When an O atom (bonded to 1 In, 1 Ga and 1 Zn; 2.57 Å from the defect) at interstitial H (charge -1; as a hydroxyl; nearest metals Zn at 2.5 Å, In at 2.7 Å, In at 2.7 Å, Zn at 3.1 Å and In at 3.3 Å) in amorphous InGaZnO4 with a low mass density of 5.24 g cm⁻³ is calculated with LAK on r²SCAN geometries (remark: such values missed their lab check; a learned potential made the glass; it may ionize in a larger cell; metals trap two of the electrons, and in HSE06 such forms are almost never as stable as charge +1; includes a lasting rearrangement of the glass), the ¹⁷O quadrupole coupling constant (C_Q) is 3.73 MHz.